Simulation summary

Formula & Symmetry & Case & Theory & Result & experimental value \\
\hline
Ti2NbSi2 & P4/mbm & uniaxial [110] strain of +3%, laterally clamped & r2SCAN+SOC & electronic DOS in a window of about ±0.2 eV centered on the Fermi energy 0.461 states/eV per atom; E_strain 13.71 meV per atom; axial stress under uniaxial loading (tensile positive) 9.149 GPa & - \\
CsRbThPbS4 & P2/m & - & hybrid DFT (HSE06) & calculated band gap E_g 2.63 eV & - \\
B-V2O5 & C2/c & - & DFT (r2SCAN) & formation energy -2.43 eV per atom & V2O5 (orthorhombic, Pmmn): formation enthalpy = -1551 kJ/mol, or -2.296 eV/atom (298 K) \\
ordered Zr0.5Ti0.5SeS2 & Pm & - & PBEsol+DMFT & maximum dynamically screened moment of a d shell in the paramagnetic state 0.000 μB; highest instantaneous on-site magnetic moment of the d electrons 1.482 μB & - \\